Calculated properties

With ωB97M-V//ωB97X-D3(BJ), we obtain for gaseous AlH(NEtMe) (name: (ethylmethylamido)hydridoaluminium) (remark: not checked against measurements) a vertical ionization energy of 7.20 eV, an adiabatic ionization energy of 6.07 eV, a vertical electron affinity of 0.66 eV, an adiabatic electron affinity of 1.16 eV and an anion vertical detachment energy of 1.41 eV. Calculations on a complex of a B substitutional on Si and O in an interstitial position (B_Si–O_i) in 4H-silicon carbide (4H polytype, q = 0, S = 1/2, hexagonal Si site, near-C1 symmetry) with DD-PBE0 on HSE06 geometries yield a net spin on all the B atoms of 0.02 electrons, a net spin on all the C atoms of 0.84 electrons, a net spin on all the O atoms of 0.07 electrons and a net spin on all the Si atoms of 0.07 electrons.